DFT results

Compound; Functional; Energy from the start [eV]
Si defect model 334813 (atoms added: 1 As and 1 B, atoms removed: 1 Si, net charge: +1); PBEsol; -0.09
HfO2: monoclinic HfO2 with 1 N and 1 O added, in charge state −1, structure a1f91e; PBEsol; -2.26